crystal	case	functional	remark	segregation energy from a substitutional site in bulk Al (negative if bound) (most stable site) [eV]
Mg solute atom at the Σ3 (112) symmetric tilt grain boundary about [1-10] in fcc Al	solute coverage of one atom per 0.78 nm²	RPBE	the same calculation in r2SCAN missed its lab check	-0.21